DFT results

crystal & space group & method & ε′(633 nm) & imaginary part of the dielectric function at 633 nm \\
\hline
Ti$_3$CSe & Cmcm & DFT (r2SCAN) & -2.1 & 18 \\
CaZrSb & I4/mmm & r²SCAN+rVV10 & 3.3 & 7.8 \\
CoRuAlSi & Pmmm & DFT (r2SCAN) & 9.0 & 17 \\
Zr4InBi2 & I-42d & DFT (r2SCAN) & 1.9 & 16 \\
Ba$_2$Au$_6$InGe & C2/m & DFT (r2SCAN) & -7.8 & 14 \\
AgInGaBi & F-43m & DFT (r2SCAN) & -40 & 46 \\
Fe$_2$VSi & Fm-3m & DFT (r2SCAN) & 17 & 28 \\
Yb$_3$Ge$_8$ & P-1 & DFT (r2SCAN) & 10 & 19 \\
Hf3ZrIr12 & P4/mmm & DFT (r2SCAN) & 3.1 & 22 \\
ScAuGe & P-6m2 & DFT (r2SCAN) & 4.3 & 19 \\
GdTl$_3$ & Pm-3m & DFT (r2SCAN) & -17 & 19 \\
CaNi$_4$As$_2$ & R-3m & DFT (r2SCAN) & -4.5 & 14 \\
Tb4Ir7Ge6 & Im-3m & DFT (r2SCAN) & 22 & 17 \\
BaCuAl & Pnma & DFT (r2SCAN) & -3.7 & 14 \\
MgCu$_4$Si$_2$ & R-3m & DFT (r2SCAN) & -0.80 & 16 \\
BaPt2BiSb & P21/m & r²SCAN+rVV10 & -3.3 & 12 \\
Cu$_5$Zn$_7$In & Imm2 & DFT (r2SCAN) & -33 & 26 \\
CaIr2GaAs & P4/nmm & DFT (r2SCAN) & 0.32 & 15 \\
Nb12Bi3Sb & Pmmm & DFT (r2SCAN) & 6.8 & 29 \\
LaFeAl$_5$ & P4/mmm & DFT (r2SCAN) & -1.4 & 28 \\
Mn2Co2NiPtGa2 & P-4m2 & DFT (r2SCAN) & 10 & 19 \\
Ag$_3$Au & I4/mmm & DFT (r2SCAN) & -17 & 2.1 \\
In$_3$SbTe$_2$ & I4/mmm & r²SCAN+rVV10 & 11 & 22 \\
Sr$_3$Ni$_6$Sb$_4$As$_2$ & Immm & DFT (r2SCAN) & -3.5 & 12 \\
TaRu2Zn & P4/mmm & DFT (r2SCAN) & 17 & 21 \\
Hf$_2$NiRh & P2$_1$/m & DFT (r2SCAN) & -1.6 & 22 \\
AuSbAs & P2$_1$3 & DFT (r2SCAN) & 1.2 & 31 \\
La$_2$YInO & P4/mmm & r²SCAN+rVV10 & -7.4 & 18 \\
Hf6InN & R-3 & DFT (r2SCAN) & 0.74 & 20 \\
Ti$_8$FeCu$_3$ & P4/mmm & DFT (r2SCAN) & -0.41 & 32 \\
Sr2MgZn3Ga4 & P-4m2 & DFT (r2SCAN) & -4.3 & 13 \\
Sc$_6$Cu$_5$Au & Cmmm & DFT (r2SCAN) & -3.0 & 7.0 \\